single Pd adatom on a (1×1) Pd monolayer on Cu(100) by r2SCAN+rVV10 (remark: this method missed its lab check on metal adatoms; the adatom is partly embedded, or the surface buckles under it; the added element's arrangement is assumed) → adsorption energy from the free atom (negative if bound) -3.694 eV
atomic Ir adsorbed on Al/Ir-terminated IrAl(110) precovered with 5.9 AlCl per nm², surface cell area 1.02 nm² by r2SCAN+rVV10//rev-vdW-DF2 (remark: the same calculation in rev-vdW-DF2 missed its lab check on clean surfaces; an adsorbed state may be short-lived) → formation energy (against Ir(s)) -0.54 eV, change in adsorption energy from the clean surface (positive if weaker) -2.36 eV
zinc-blende GaP [F-43m], interstitial P, net spin 1 μB at charge 0 and 0 μB at charge -1 by DD-r2SCAN (remark: such values missed their lab check) → emission width at 0 K (hole capture at charge -1) 0.12 eV
amorphous tin zinc oxide (Sn:Zn = 1:2 in atomic ratio) with interstitial hydrogen, averaged across sites, E_F at the CBM, relative to half the H2 energy by DFT-r2SCAN (remark: a learned potential made the glass; not checked against measurements) → formation energy (charge +1) -0.89 eV
the aqueous cleavage of the Si-O bond of Si(OSiH3)2(SiH3)-OSiH3 (a cluster model of silicon's native oxide) by H3PO4, 3 further explicit waters, etchant at 1 mol/L, associative path by B3LYP-D4/C-PCM (remark: this method missed its lab check) → Gibbs energy rise at 25 °C (between the two points that set ωB97M-V's barrier) 77.9 kJ/mol
one-third dissociated H2S monolayer on zinc-blende ZnS(110) (one molecule per surface Zn, fragments SH and H), band of the wag of SH2 bonded to Zn (mixed with the rock of SH2 bonded to Zn; the higher in wavenumber of 2 such; one mode per cell) at the reacting site after the step S-H* + SiMe3(NMe2) → S-SiMe3* + HNMe2, cell area 1.2 nm² by rev-vdW-DF2 (remark: not checked against measurements; the product may have lower forms) → infrared intensity (per cell, field normal to the surface) 0.2 km/mol
amorphous Ta2O5 surface bearing 4.7 OH per square nanometer, etch step *Ta + *OH + HCl(g) + H2O(g) → *Ta-Cl + H2O(g) + H2O(g) (HCl turning OH into H2O, with H2O as the proton's relay), site Ta initially bonded to O at 1.90, 1.90, 1.90, 2.04, 2.09 and 2.10 Å, 1.27 nm² cell by HSE06-D3(BJ)//r2SCAN+rVV10 (remark: not checked against measurements; a higher saddle may lie on the way; one patch of a glass that a learned potential made; the saddle covers only a later part of the step; the saddle covers only part of the step; the surface is metastable, as it has a lower form) → reverse barrier (from the adsorbed products) 0.08 eV
amorphous In-Ga mixed oxide with a molar In-to-Ga ratio of 1:5, O atom (neighbours Ga at 1.83 Å (which has 4 O), Ga at 1.92 Å (3 O), In at 2.14 Å (6 O); 3.02 Å from the defect) at an O vacancy holding one H (charge -1; as H on metal; the missing O was bonded to 1 In and 2 Ga; nearest metals Ga at 1.3 Å, Ga at 1.8 Å, In at 2.4 Å, Ga at 3.1 Å and Ga at 3.6 Å) by DFT-r2SCAN (remark: such values missed their lab check; a learned potential made the glass; the structure isn't a minimum in HSE06; it may ionize in a larger cell; metals trap two of the electrons, and in HSE06 such forms are almost never as stable as charge +1) → quadrupole coupling C_Q of ¹⁷O 3.69 MHz, field-gradient asymmetry η 0.74
diffusion of the pair of substitutional Ru and a vacancy on Al sites along the Σ5 (210)[001] symmetric tilt grain boundary in L12 Al3Sc by RPBE (remark: not checked against measurements; may depend on the cell's width) → migration barrier (along [1-20]) 2.39 eV, migration barrier in the easiest direction minus the bulk's -0.32 eV, migration barrier in the easiest direction minus the bulk's, plus the segregation energy -2.09 eV
hydroxyl-covered monoclinic HfO2(001) with 7.6 bridged OH groups per nm², band of the bend of OH bonded to two Hf (the 3rd highest in wavenumber of 4 such; 4 modes per cell) at the reacting site after the step O-H* + HfCl4 → O-HfCl3* + HCl, cell area 1.1 nm² by DFT-PBEsol (remark: such values missed their lab check in r2SCAN+rVV10; the product may have lower forms) → harmonic wavenumber (intensity-weighted mean) 769 cm-1
conversion of Ta(NH)I3* to Ta(HI)NI2* on N-terminated ε-TaN(10-11) by harmonic transition-state theory on r2SCAN+rVV10//rev-vdW-DF2 (remark: the same calculation in rev-vdW-DF2 missed its lab check on barriers; a pose with a barely broken bond is lower; the path's real top is probably higher; only an estimate, as no saddle converged) → log10 of the forward rate constant in s⁻¹ (200 °C) 6.5, log10 of the forward rate constant in s⁻¹ (300 °C) 7.8, log10 of the forward rate constant in s⁻¹ (400 °C) 8.6
MgZnO2 [Pmc21], Pb at the Mg position (Pb_Mg), atomically ordered alloy by DFT-r2SCAN → unpaired electrons (charge +2) 0.0, unpaired electrons (charge +1) 1, unpaired electrons (charge 0) 0.0, local moment on the Pb atom (charge +1, in its PAW sphere) 0.15 μB
amorphous Ga-Zn oxide (Ga:Zn = 1:2), O atom (bonded to 4 Zn; to 3 Zn without the defect; 3.29 Å from the defect) at an O vacancy with one H 3.9 Å away (charge -1; as H on metal; the missing O was bonded to 4 Zn; the metals nearest to the vacant site are Zn at 1.6 Å, Zn at 1.8 Å, Zn at 1.9 Å, Zn at 2.1 Å and Zn at 2.9 Å) by DFT-r2SCAN (remark: such values missed their lab check; a learned potential made the glass; it may ionize in a larger cell; metals trap two of the electrons, and in HSE06 such forms are almost never as stable as charge +1) → quadrupole coupling C_Q of ¹⁷O -2.61 MHz, field-gradient asymmetry η 0.86
gaseous CoCp(CO)(OH2), name: aqua(carbonyl)(cyclopentadienyl)cobalt by G0W0@ωB97X-D3(BJ)//ωB97X-D3(BJ) (remark: not checked against measurements; a ground state's spin is unsure) → binding energy of occupied level 25 (counted from the highest, with levels of like energy grouped) 19.8 eV, binding energy of occupied level 26 (counted from the highest, with levels of like energy grouped) 22.0 eV, binding energy of occupied level 27 (counted from the highest, with levels of like energy grouped) 26.4 eV, binding energy of occupied level 28 (counted from the highest, with levels of like energy grouped) 33.4 eV, binding energy of occupied level 29 (counted from the highest, with levels of like energy grouped) 34.2 eV
α-GaN, Ca-Mn pair (Ca_Ga–Mn_Ga), charge +1, spin 1, about Cs symmetry, nucleus: Ga with 4 N at 1.88 to 2.08 Å, 3.31 Å from the atom with the most spin, mean of 2 alike by PBEsol on HSE06 geometries → quadrupole coupling eQVzz/h of ⁶⁹Ga 30.6 MHz, net spin on the atom (in its Voronoi cell) 0.007 electrons
amorphous In-Zn mixed oxide with a molar In-to-Zn ratio of 2:1, In atom (bonded to 6 O; 2.76 Å from the defect) at interstitial H (charge +1; as a hydroxyl; nearest metals In at 2.7 Å, In at 2.8 Å, Zn at 2.8 Å, In at 2.9 Å and In at 3.1 Å) by HSE06 on r2SCAN geometries (remark: such values missed their lab check, which had only other elements; a learned potential made the glass) → quadrupole coupling C_Q of ¹¹⁵In 124 MHz
cubic BAs, As-As pair (As_B–As_B), most favourable atomic arrangement for each defect charge by DD-r2SCAN (remark: not checked against measurements) → lowest principal value of the elastic dipole (positive if it expands the crystal) (charge +1, Fermi level at the valence band top) 21.1 eV, middle principal value of the elastic dipole (positive if it expands the crystal) (charge +1, Fermi level at the valence band top) 32.5 eV, highest principal value of the elastic dipole (positive if it expands the crystal) (charge +1, Fermi level at the valence band top) 38.6 eV
monoclinic ZrO2, Ge-Nb pair (Ge_Zr–Nb_Zr), charge -1, atom: O with 1 Nb at 1.95 Å and 2 Zr at 2.16 to 2.25 Å, 1.9 Å from the defect by DFT-r2SCAN → Bader charge of O (ground state) -1.24 e, change in the Bader charge of O (from the perfect crystal) 0.12 e
aqueous cleavage of the Si-O bond of Si(OH)3-OAs(OH)2 (a cluster model of arsenic-doped oxide) by two HF, associative mechanism, 3 additional explicit waters, preformed etchant complex at 1 mol/L by PBE0-D3(BJ)/SMD//B3LYP-D4 (remark: this method missed its lab check) → Gibbs energy of the reactant complex relative to the separated reactants (25 °C) 11.0 kJ/mol, Gibbs energy of the first transition state relative to the separated reactants (Si-F forms, 25 °C) 55.9 kJ/mol, Gibbs energy of the first intermediate relative to the separated reactants (adduct, 25 °C) 25.4 kJ/mol, Gibbs energy of the second transition state relative to the separated reactants (2 H transfers, 25 °C) 43.8 kJ/mol, Gibbs energy of the second intermediate relative to the separated reactants (adduct, 25 °C) 36.7 kJ/mol, Gibbs energy of the third transition state relative to the separated reactants (Si-O breaks, 25 °C) 38.6 kJ/mol
Rh(cyclo-CCHCHCHCH)(C2H4)2(ads) on Rh(100) by optB88-vdW//rev-vdW-DF2 (remark: the same calculation in rev-vdW-DF2 missed its lab check; an adsorbate's ring lies on the surface, and has nearly left its metal) → formation energy (against Rh(s), CH4(g) and H2(g)) 6.95 eV
HfZrO4 [Pc], Sr-W pair (Sr_Hf–W_Hf), polar orthorhombic phase, Hf and Zr in alternate (001) planes, charge -2, spin 1, about C1 symmetry, nucleus: W with 7 O at 2.00 to 2.20 Å, part of the defect and with the most spin by r2SCAN on HSE06 geometries → net spin on the atom (in its Voronoi cell) 1.457 electrons
H_i near the interfaces of the HfO2/SiO2/Si(001) stack, 6.5 Å into the Si from interface 1, the upper (001) face of Si against SiO2, bonded to 2 Si at charge +1, bonded to 1 Si at charge -1, Fermi level at the VBM of Si, against H2 molecules by HISS (remark: one site in one model; its depth differs with its charge; not checked against measurements) → formation energy (charge -1) 2.80 eV
TiSi2 [Cmcm], Cl migration by the interstitial mechanism, on the way Cl takes a site of Si and pushes that atom out, in the fastest direction, along [001], under 1 bar of Cl2, as if the solution stayed dilute and no compound formed by RPBE + harmonic transition-state theory on rescaled r2SCAN geometries and vibrations (remark: not checked against measurements; one hop wasn't confirmed by a DFT saddle, so a barrier may be higher; reaching this path from the most stable site may cost more) → log10 of the permeability in atoms/(m s) (100 °C) -73.8, log10 of the permeability in atoms/(m s) (400 °C) -33.0, log10 of the permeability in atoms/(m s) (800 °C) -14.0
amorphous Ga-Zn mixed oxide with a molar Ga-to-Zn ratio of 1:1, Ga atom (bonded to 5 O; 3.02 Å from the defect) at interstitial H (charge +1; as a hydroxyl; nearest metals Zn at 2.4 Å, Zn at 2.5 Å, Zn at 2.5 Å, Ga at 3.0 Å and Zn at 3.0 Å) by DFT-r2SCAN (remark: such values missed their lab check; a learned potential made the glass; the sign means little, as η is near 1) → quadrupole coupling C_Q of ⁷¹Ga 7.2 MHz, field-gradient asymmetry η 0.97
aqueous [Cr(C3H2O4)2(H2O)2]⁻, octahedral, quartet, ligand bound by 4 carboxyl O; ligand, in any protonation state: malonate by B3LYP-D4/C-PCM with no outer waters → highest harmonic wavenumber 3808 cm-1
zinc-blende AlP [F-43m], Sn on P's site, charge +1, 2 unpaired electrons, no free-carrier scattering, 1e20 defects/cm³ by r2SCAN + T-matrix and Boltzmann transport (remark: this method missed its lab check on dopants that give free carriers; the defect's scattering is probably a little low; leaves out scattering by the defect's spin or reorientation; rough, as its electronic state depends on the k-points) → mean phonon-defect scattering rate (1 THz) 5.1 ns⁻¹, mean phonon-defect scattering rate (1.5 THz) 240 ns⁻¹, mean phonon-defect scattering rate (2 THz) 230 ns⁻¹, mean phonon-defect scattering rate (3 THz) 180 ns⁻¹, mean phonon-defect scattering rate (4 THz) 150 ns⁻¹, mean phonon-defect scattering rate (6 THz) 160 ns⁻¹
amorphous mixed oxide of indium, gallium and zinc in the atomic proportions 1:3:6, O atom (bonded to 2 Ga and 1 Zn; 3.66 Å from the defect) at an O vacancy with one H 2.3 Å away (charge -1; as H on metal; the missing O was bonded to 1 Ga and 3 Zn; the metals nearest to the vacant site are Ga at 1.5 Å, Zn at 1.7 Å, Zn at 1.7 Å, Zn at 2.6 Å and In at 3.4 Å) by DFT-r2SCAN (remark: such values missed their lab check; a learned potential made the glass; metals trap two of the electrons, and in HSE06 such forms are almost never as stable as charge +1) → quadrupole coupling C_Q of ¹⁷O 4.59 MHz, field-gradient asymmetry η 0.52
short-circuited metal-insulator-metal stack (metal: Mo(110), insulator: wurtzite Al0.67Sc0.33N(0001)), 8 cation planes thick, ordered alloy with zigzag chains of the rarer cation, bcc Mo strained to fit the film, single domain, with Ti in place of the metal of the electrode's first plane at its top interface, polarized away from the top interface, at the interface that the polarization points away from by r2SCAN+rVV10 (remark: not checked against measurements) → distance from the film's outermost cations to the electrode's first plane 2.48 Å, buckling of the electrode's first plane 0.45 Å, Bader charge of the nearer half of the electrode 5.78 e/nm², mean Bader charge of the film's outermost N -2.17 e, greatest height of the film's N beyond its outermost cations 0.89 Å
transition state for conversion of SiCl2F2 and HF into SiClF3 and HCl by homogeneous vapor-phase protonolysis, reaction path with spin multiplicity 1 by ωB97X-D3(BJ) → magnitude of the imaginary frequency 738 cm-1, total Hirshfeld charge on the first reactant's atoms -0.02 e
Al2Sc [Fd-3m], freestanding 0.69 nm thick membrane with (100) surface orientation, made, 7 atomic planes, top and bottom surfaces terminated by aluminum by RPBE on rescaled r2SCAN geometries (remark: not checked against measurements; the relaxation wasn't fully converged) → excess energy over the bulk crystal (0 K, surplus atoms referred to Al metal) 0.401 eV/atom, excess energy per nominal surface area (0 K, surplus atoms referred to Al metal) 1.21 J/m²
S vacancy near the interface of amorphous Al2O3 on monolayer MoS2, 1L-MoS2 side of interface 1, defect-interface separation 1.5 Å by HSE06+D3(BJ) (remark: one site in one model; shallow levels aren't counted; a broken-symmetry spin state) → stable charge with the Fermi level at the VBM of monolayer MoS2 1 e, stable charge with the Fermi level at the CBM of monolayer MoS2 -2 e
Mn at the symmetric tilt GB in hcp Ru with boundary plane (20-21) and tilt axis [1-210], taking the place of ruthenium atoms, 4.18 solute atoms per square nanometre by DFT (LDA) → magnetic moment of the Mn solute 2.48 μB